According to a mean-field microkinetic model on r2SCAN+rVV10//rev-vdW-DF2 (worse than guessing on published processes), thermal ALD of RuAl on Al-terminated RuAl(100) from [RuCl2(CO)3]2, then AlH3(N(CH3)3) (doses: 10 Pa for 2 s then 100 Pa for 10 s, with 5 s purges) (remark: this model missed its lab check; growth from the precursor alone may be false; the model has no sink for the precursor's carbon, so any that stays limits growth; some by-products' volatility is assumed; no growth of RuAl, with solid C favoured; that may be false, as this functional puts deposition too far uphill; not yet steady) has a net growth per cycle (GPC) of Al at 200 °C of 0.018 atoms/nm² and a net growth per cycle (GPC) of Ru at 200 °C of 0.00 atoms/nm².
At the a mean-field microkinetic model on RPBE//rev-vdW-DF2 (worse than guessing on published processes) level, thermal ALD of TiAl on Al-terminated γ-TiAl(110) from TiCpCl3, then Al(CH3)3 (doses: 10 Pa for 2 s then 100 Pa for 10 s, with 5 s purges) (remark: this model missed its lab check; the model has no sink for the precursor's carbon, so any that stays limits growth; no growth of TiAl, with solid TiC favoured; that may be false, as this functional puts deposition too far uphill; not yet steady) shows a net growth per cycle (GPC) of Al at 200 °C of 0.016 atoms/nm² and a net growth per cycle (GPC) of Ti at 200 °C of 0.00 atoms/nm².
At the a mean-field microkinetic model on r2SCAN+rVV10//rev-vdW-DF2 (worse than guessing on published processes) level, the three-pulse thermal ALD process for Al$_{3}$Sc with ScI$_{3}$ first, Al(CH$_{3}$)$_{3}$ second and H$_{2}$ third on Al- and Sc-co-terminated Al$_{3}$Sc(111) (doses: 10 Pa for 2 s then 100 Pa for 10 s then 100 Pa for 10 s, with 5 s purges) (remark: this model missed its lab check; saturation is unsure, as dense layers rebuild the surface; no growth of Al3Sc, with solid C favoured; that may be false, as this functional puts deposition too far uphill; not yet steady) shows a net growth per cycle (GPC) of Al at 200 °C of 0.31 atoms/nm² and a net growth per cycle (GPC) of Sc at 200 °C of 0.026 atoms/nm².
According to a mean-field microkinetic model on RPBE//rev-vdW-DF2 (worse than guessing on published processes), thermal ALD of Al3Ti on Al-terminated Al3Ti(110) from Ti(N(CH3)2)3Cp, then Al(CH3CH(CH2)CH3)3 (doses: 10 Pa for 2 s then 100 Pa for 10 s, with 5 s purges) (remark: this model missed its lab check; the model has no sink for the precursor's carbon, so any that stays limits growth; no growth of Al3Ti; that may be false, as this functional puts deposition too far uphill) has a net growth per cycle (GPC) of Al at 400 °C of 0.00 atoms/nm² and a net growth per cycle (GPC) of Ti at 400 °C of 0.00 atoms/nm².
At the a mean-field microkinetic model on RPBE//rev-vdW-DF2 (worse than guessing on published processes) level, thermal ALD of IrAl on Al/Ir-terminated IrAl(110) from Ir(C2H4)2Cp, then Al(CH3)3 (doses: 10 Pa for 2 s then 100 Pa for 10 s, with 5 s purges) (remark: this model missed its lab check; the model has no sink for the precursor's carbon, so any that stays limits growth; no growth of IrAl, with solid C favoured; that may be false, as this functional puts deposition too far uphill; not yet steady) shows a net growth per cycle (GPC) of Al at 400 °C of 0.30 atoms/nm² and a net growth per cycle (GPC) of Ir at 400 °C of 0.00 atoms/nm².
According to a mean-field microkinetic model on optB88-vdW//rev-vdW-DF2 (worse than guessing on published processes), thermal ALD of RhAl on Al/Rh-terminated RhAl(110) from RhCp(CO)2, then AlCl3, then H2 (doses: 10 Pa for 2 s then 100 Pa for 10 s then 100 Pa for 10 s, with 5 s purges) (remark: this model missed its lab check; the model has no sink for the precursor's carbon, so any that stays limits growth; self-limited growth, off the film's composition) has a net growth per cycle (GPC) of Al at 200 °C of 0.19 atoms/nm², a net growth per cycle (GPC) of Rh at 200 °C of 1.8 atoms/nm², a net growth per cycle (GPC) of Al at 300 °C of 1.2 atoms/nm², a net growth per cycle (GPC) of Rh at 300 °C of 4.0 atoms/nm², a net growth per cycle (GPC) of Al at 400 °C of 1.4 atoms/nm² and a net growth per cycle (GPC) of Rh at 400 °C of 4.0 atoms/nm².
According to a mean-field microkinetic model on r2SCAN+rVV10//rev-vdW-DF2 (worse than guessing on published processes), the three-pulse thermal ALD process for NiAl with Ni(CO)$_{4}$ first, Al(CH$_{3}$)$_{2}$Cl second and H$_{2}$ third on Al- and Ni-co-terminated NiAl(110) (doses: 10 Pa for 2 s then 100 Pa for 10 s then 100 Pa for 10 s, with 5 s purges) (remark: this model missed its lab check; growth from the precursor alone may be false; the model has no sink for the precursor's carbon, so any that stays limits growth; unlimited, CVD-like growth from an endless supply of gas, off the film's composition, with solid C favoured; the precursor alone deposits more if its residues can form a compound) has a net growth per cycle (GPC) of Al at 300 °C of 9.9 atoms/nm² and a net growth per cycle (GPC) of Ni at 300 °C of 8000 atoms/nm².
At the a mean-field microkinetic model on optB88-vdW//rev-vdW-DF2 (worse than guessing on published processes) level, thermal ALD of CuAl2 on Al-terminated θ-CuAl2(001) from [Cu(iPr-amd)]2, then Al(C2H5)3 (doses: 10 Pa for 2 s then 100 Pa for 10 s, with 5 s purges, iPr-amd: N,N'-diisopropylacetamidinate) (remark: this model missed its lab check; the precursor already loosens a ligand as it lands; the model has no sink for the precursor's carbon, so any that stays limits growth; saturation is unsure, as dense layers rebuild the surface; the cycles deposit an excess of the co-reactant's metal, with solid AlN favoured; the co-reactant alone keeps depositing its own metal; may be a numerical spike) shows a net growth per cycle (GPC) of Al at 300 °C of 9.3 atoms/nm² and a net growth per cycle (GPC) of Cu at 300 °C of 0.0091 atoms/nm².
At the a mean-field microkinetic model on r2SCAN+rVV10//rev-vdW-DF2 (worse than guessing on published processes) level, thermal-mode ALD of CoAl, step 1 Co(CO)$_{3}$(NO), step 2 Al(CH$_{3}$)$_{3}$, on the CoAl(110) growth surface with both Al and Co in the terminating layer (doses: 10 Pa for 2 s then 100 Pa for 10 s, with 5 s purges) (remark: this model missed its lab check; growth from the precursor alone may be false; the model has no sink for the precursor's carbon, so any that stays limits growth; saturation is unsure, as dense layers rebuild the surface; the slab's lower magnetic state isn't used; no growth of CoAl, with solid C favoured; that may be false, as this functional puts deposition too far uphill; not yet steady) shows a net growth per cycle (GPC) of Al at 100 °C of 0.00 atoms/nm² and a net growth per cycle (GPC) of Co at 100 °C of 0.028 atoms/nm².
At the a mean-field microkinetic model on optB88-vdW//rev-vdW-DF2 (worse than guessing on published processes) level, thermal atomic layer deposition of Al$_{3}$Ta from sequential pulses of TaCl$_{5}$, Al(N(CH$_{3}$)$_{2}$)3 and H$_{2}$ on the Al-terminated Al$_{3}$Ta(110) surface (doses: 10 Pa for 2 s then 100 Pa for 10 s then 100 Pa for 10 s, with 5 s purges) (remark: this model missed its lab check; saturation is unsure, as dense layers rebuild the surface; self-limited growth, with solid TaC favoured; the amount may depend on the film's assumed reach) shows a net growth per cycle (GPC) of Al at 300 °C of 8.2 atoms/nm² and a net growth per cycle (GPC) of Ta at 300 °C of 2.9 atoms/nm².